First-principles data

We ran PET-OMat-S (machine-learned potential) on Nb(Pb) in pyrite-type PbO₂ (1 in 16) and found that its energy of substitution is -6.10 eV.
We ran HSE06 on Ag(Zn) (site 1 of 3) in Zn₅Mg₂O₇ (C2/m) (1 in 15) and found that its energy of substitution is 4.11 eV.
We ran GGA-PBEsol on Br(Se) (next to 1 Ag, 2 Al and 1 Sn) in SnAlAgSe₄ (Imma) (1 in 16) and found that its energy of substitution is -0.44 eV.
When Sn substituting for Nb (6-fold site) in Nb3B2 (P4/mbm) (1 in 18) is calculated with vdW-DF3-opt2, the energy of substitution is 4.01 eV.
When Co substituting for B in wurtzite BP (P63mc) (1 in 24) is calculated with SCAN+rVV10 (remark: doubtful: it includes the strain energy of another functional's geometry), the energy of substitution is 2.80 eV.
We ran AM05 on Sb(S) (site 3 of 3) in Pb₆S₅Se (Pmmm) (1 in 10) (remark: doubtful: it includes the strain energy of another functional's geometry) and found that its energy of substitution is 1.90 eV.
We ran GGA-PBEsol on Rh substituting for Pd in pyrite-type PdN2 (Pa-3) (1 in 8) (remark: doubtful) and found that its energy of substitution is -0.72 eV.
We ran vdW-DF3-opt1 on Te(S) (site 2 of 2) in ordered Hf₀.₅Zr₁.₅S₃ (C2/m) (1 in 18) (remark: doubtful: it includes the strain energy of another functional's geometry) and found that its energy of substitution is 1.89 eV.
When Co substituting for Ta in LaTaO4 (Cmc21) (1 in 4) is calculated with r²SCAN, the energy of substitution is 9.28 eV.
When Zr(Sc) in CrScMgS₄ (Imma) (1 in 4) is calculated with TM (remark: doubtful: it includes the strain energy of another functional's geometry), the energy of substitution is 1.20 eV.
We ran HSE06 on a vanadium-on-Ta substitution in WTaGe (P31m) (1 in 9) and found that its energy of substitution is 0.65 eV.
We ran vdW-DF-cx on Li substituting for Ge in β-Ge3N4 (P63/m) (1 in 18) (remark: doubtful: it includes the strain energy of another functional's geometry) and found that its energy of substitution is 4.13 eV.